Computed values

- the gas-phase reaction Sr(OtBu)2 → Sr(OH)(OtBu) + Me2C=CH2: transition-state theory on ωB97M-V//PBE0-D3(BJ) (remark: not checked against measurements) decadic logarithm of k∞ in s⁻¹ at a temperature of 200 °C -15.3, decadic logarithm of k∞ in s⁻¹ at a temperature of 300 °C -10.3, decadic logarithm of k∞ in s⁻¹ at a temperature of 400 °C -6.8
- surface reaction CH3NC(CH3)NCH2O(ads) + O(ads) → CH3NC(CH3)NCHO(ads) + OH(ads) on Cu(111): harmonic transition-state theory on RPBE//rev-vdW-DF2 log10 of the forward reaction rate per site in s⁻¹ at unit coverages and 200 °C 5.2, log10 of the forward reaction rate per site in s⁻¹ at unit coverages and 300 °C 6.5, log10 of the forward reaction rate per site in s⁻¹ at unit coverages and 400 °C 7.5, 300 °C reverse rate constant per site at unit coverages, log10(k/s⁻¹) -3.6
- zircon-type ZrSiO4, vacancy–hydrogen defect pair (Vac_O–H_i), ground-state configuration in each charge state: r²SCAN (remark: not checked against measurements) charge-state -2 relaxation volume, Fermi level pinned to the valence band edge 2.6 Å³, defect relaxation volume in charge state -2 at EF = E_CBM -6.3 Å³
- diamond cubic silicon (space group Fd-3m, #227), nitrogen–oxygen defect pair (N_Si–O_i), charge 0, spin 1/2, about C1 symmetry, nucleus: Si with 4 Si at 2.35 to 2.36 Å, 5.81 Å from the atom with the most spin: DD-PBE0 on HSE06 geometries (remark: the isotropic part lacks core polarization) isotropic HFCC of ²⁹Si -17.9 MHz, anisotropic ²⁹Si hyperfine constant b (A∥ = a + 2b) -2.05 MHz